Computed values

crystal & symmetry & system & method & result \\
\hline
beta-SrCN$_2$ & R-3m & substitutional Ge on the N site (Ge$_{\mathrm{N}}$), 1-in-16 replacement & HSE06 hybrid DFT & calculated widest gap near the Fermi level 2.233 eV; calculated gap between filled and empty levels 0.000 eV; net spin moment of the cell 1 μB; largest spin moment on one atom 0.316 μB \\
Fr2RbLuF6 & Fm-3m & Cl substituting for F, 1 in 18 & r²SCAN+D3(BJ)-ATM & calculated widest gap near the Fermi level 5.659 eV; calculated gap between filled and empty levels 5.659 eV \\